First-principles data

Within HSE06 hybrid DFT, B on Si's site next to N on O's site in α-quartz SiO2 (space group P3221) (charge -1, spin 1/2, about C1 symmetry, nucleus: O with 1 B at 1.47 Å and 1 Si at 1.58 Å, 2.43 Å from the atom with the most spin) is found to have an oxygen-17 hyperfine interaction tensor eigenvalue closest to zero of 0.25 MHz, an intermediate-magnitude principal value of the ¹⁷O hyperfine tensor of 0.72 MHz, a ¹⁷O principal hyperfine coupling constant (largest in magnitude) of -12.1 MHz and a core-polarization contribution to the ¹⁷O isotropic hyperfine coupling constant of 3.14 MHz.
An O monovacancy in o-HfO<sub>2</sub> (space group Pca2<sub>1</sub>, orthorhombic) (charge -1, spin 1/2, on the O site with 4 Hf at a mean 2.18 Å, about C1 symmetry, nucleus: O with 3 Hf at 2.04 to 2.13 Å, 4.41 Å from the atom with the most spin) was studied in HSE06 hybrid DFT (remark: the electron may be partly the host's own), where its oxygen-17 hyperfine interaction tensor eigenvalue closest to zero equals -4.59 MHz, its intermediate-magnitude principal value of the ¹⁷O hyperfine tensor equals -4.81 MHz, its ¹⁷O principal hyperfine coupling constant (largest in magnitude) equals -10.2 MHz and its core-polarization contribution to the ¹⁷O isotropic hyperfine coupling constant equals 1.16 MHz.
C replacing Al in corundum (Al<sub>2</sub>O<sub>3</sub>) (charge 0, spin 1/2, about C3 symmetry, nucleus: O with 3 Al at 1.76 to 1.86 Å, 2.63 Å from the atom with the most spin, mean of 3 alike) was studied in HSE06 hybrid DFT, where its oxygen-17 hyperfine interaction tensor eigenvalue closest to zero equals -3.04 MHz, its intermediate-magnitude principal value of the ¹⁷O hyperfine tensor equals -3.07 MHz, its ¹⁷O principal hyperfine coupling constant (largest in magnitude) equals -10.0 MHz and its core-polarization contribution to the ¹⁷O isotropic hyperfine coupling constant equals 1.37 MHz.